DFT results

Within RPBE + transition-state theory with r2SCAN vibrations, orthorhombic HfSi2 [Cmcm] (Si-rich by 0.2 at.%) (remark: the same calculation in r2SCAN missed its lab check on diffusion in compounds; a lower path may exist) is found to have a diffusion activation energy Q of Hf along [010] for net transport, not tracer diffusion, at 300 °C of 5.88 eV, a log10 of the mass-transport (non-tracer) diffusion coefficient of Hf along the b axis in cm²/s at 100 °C of -79.0, a log10 of the mass-transport (non-tracer) diffusion coefficient of Hf along the b axis in cm²/s at 300 °C of -51.3 and a log10 of the mass-transport (non-tracer) diffusion coefficient of Hf along the b axis in cm²/s at 400 °C of -43.6.